Task: estimate the rVV10 result for Cu2SiO3 in Cmc21 (remark: doubtful).
Answer: length of lattice vector a 9.369 Å

Q: What does BEEF-vdW give for Ca2CdTe2S in Immm?
A: The volume per atom is 29.5 A^3/atom.